According to harmonic transition-state theory on rev-vdW-DF2, the dissociation step C2(a) → 2 C(a) on Ni<sub>2</sub>Al<sub>3</sub>(10-11) with an outermost Al layer (remark: this method missed its lab check on barriers; the saddle has no imaginary mode on a rigid slab; a much lower path may exist) has a log10 of the forward rate constant in s⁻¹ at 200 °C of -7.8, a log10 of the forward rate constant in s⁻¹ at 300 °C of -4.2, a log10 of the forward rate constant in s⁻¹ at 400 °C of -1.7 and a log10 of the reverse rate coefficient in s⁻¹ per surface site at 300 °C, for unit coverages of the reacting species of -15.3. According to DFT (r2SCAN), Ti substituting for Cu at the coincidence interface of Al-terminated θ-CuAl2(001) with TiN(001) (most stable site, one solute atom per 0.72 nm², matched at 1:4 surface cells, rotated by 0°, TiN strained by 0.3% and 0.3%) (remark: an idealized interface, with no sites tried inside the TiN) has a distance between the titanium solute and its closest copper neighbor of 2.47 angstrom, a distance between the titanium solute and its closest aluminum neighbor of 2.56 angstrom, a minimum Ti-Ti distance from the solute of 3.35 angstrom, a Bader charge of the titanium solute of 0.61 e, a magnetic moment of the Ti solute (Hirshfeld) of 0.00 Bohr magnetons and a Voronoi polyhedral volume of the Ti solute atom of 14.1 Å³. At the r2SCAN on HSE06 geometries level, Zr on Mg's site in MgO [Fm-3m] (charge 0, spin 1, about D4h symmetry, nucleus: O with 6 Mg at 2.09 to 2.11 Å, 4.71 Å from the atom with the most spin, mean of 8 alike) (remark: in a test radical the isotropic part was over 25% off the all-electron value) shows an isotropic part of the ¹⁷O hyperfine tensor of -0.74 MHz and an anisotropic ¹⁷O hyperfine coupling constant b (A∥ = a + 2b) of -0.14 MHz. At the DFT (r2SCAN) level, an In vacancy near the HfO<sub>2</sub>/InAs(001) interface with In termination (6.7 Å into the InAs from interface 2, the lower cation-terminated (001) face of InAs against HfO2, at a site bonded to 4 As) (remark: one site in one model; one charge is only metastable; the same calculation in HSE06 missed its lab check) shows a -2/-3 trap level above the InAs valence band edge of 0.41 eV. According to r2SCAN+rVV10//rev-vdW-DF2, the reaction Ni(Me-amd)* + H* → Ni* + HMe-amd* on Al-terminated NiAl(100) (HMe-amd: N,N'-dimethylacetamidine, Me-amd: N,N'-dimethylacetamidinate) (remark: the same calculation in rev-vdW-DF2 missed its lab check) has an E<sub>a</sub> relative to separately adsorbed reactants of 1.45 eV. According to ωB97M-V/SMD//B3LYP-D4, aqueous-phase Si–Br bond breaking induced by the HF<sub>2</sub>⁻ ion in Si(SiH<sub>3</sub>)<sub>3</sub>–Br (model cluster for halogen-etched silicon) (6 additional explicit water molecules, 1 M etchant, associative mechanism) (remark: this method missed its lab check; no saddle was found, so a constrained structure stands in for it) has a ΔG‡(TS2) with respect to the separated reactants for Si–Br bond scission at 25 °C of -13.0 kJ mol⁻¹. According to r2SCAN ΔSCF on r2SCAN+rVV10 geometries, an O atom (bonded to Ru, and to Hf of the surface) of intact adsorbed RuO4 on (-111)-oriented monoclinic HfO<sub>2</sub> with a hydroxylated surface holding 2.3 terminal OH, 2.3 bridged OH and 2.3 H<sub>2</sub>O per square nanometre (adsorbed at a surface density of 0.76 × 10¹⁴ per cm²) (remark: its lab check passed, but had no case like this; a bond of the surface opens) has an O 1s initial-state shift vs. the substrate line of 1.42 eV. At the harmonic transition-state theory on RPBE//rev-vdW-DF2 level, Si<sub>2</sub>Cl<sub>6</sub>(ads) → 2 SiCl<sub>3</sub>(ads) on NbSi<sub>2</sub>(10-12) (Si-terminated) with a preadsorbed I coverage of 5.2 nm⁻² (lateral cell area: 1.53 nm²) (remark: only an estimate, as no saddle converged; may be too fast, as any rise to the separated fragments isn't counted) shows a log10 of the reactive sticking coefficient at 300 °C, neglecting site blocking by the layer of -29.4.